{"compound": "zinc-blende ZnSe", "system": "Ge substituting for Zn (GeZn), charge state +2", "method": "HSE06", "isotropic on-site force constant of Ge [eV/Å²]": 12.9}